Computed values

Crystal & Symmetry & System & Theory & Remark & Result \\
\hline
GeSe2 & I-42d & Mo substituting for Ge, 1 in 10 & MACE-MPA-0 (machine-learned potential) & - & substitution energy E$_{sub}$ 0.15 eV \\
BaHfWN$_{4}$ & P2$_{1}$/m & - & DFT-PBEsol & doubtful & hole effective mass m$_{h}$* harmonically averaged over directions 1.289 mₑ \\
SnSi3 & P-4m2 & neutral Si vacancy (site 1 of 5), 24-atom cell & DFT-r2SCAN & - & average outward displacement of the defect's nearest neighbors -0.240 Å; maximum change in position of a host atom 0.329 Å \\
Sr$_{3}$Zr$_{2}$PbO$_{9}$ & P$\bar{3}$m1 & - & mBEEF & - & calculated band gap 3.55 eV \\
wolframite-type MgMoO$_{4}$ & - & substitutional Si impurity at the Mg site (Si$_\text{Mg}$), 25% Si & PBEsol+DMFT & - & max. long-lived d moment (PM state) 0.863 Bohr magnetons; maximum instantaneous local moment of a d shell 1.652 Bohr magnetons \\
Ge$_{2}$PtS$_{2}$Te$_{2}$ & - & neutral Ge-on-Pt antisite defect (Ge$_\text{Pt}$) in a sheet, 35-atom cell & SG4 & - & ionisation energy 5.59 eV \\
wurtzite AlN & P63mc & Ag substituting for Al, 1 in 36 & r²SCAN+rVV10 & - & substitution energy E$_{sub}$ 8.31 eV \\
In$_{4}$PAsSb$_{2}$ & P3m1 & substitutional Bi impurity at the As site (Bi$_\text{As}$), 1 in 4 & DFT-PBEsol & - & calculated occupied-unoccupied gap 0.000 eV \\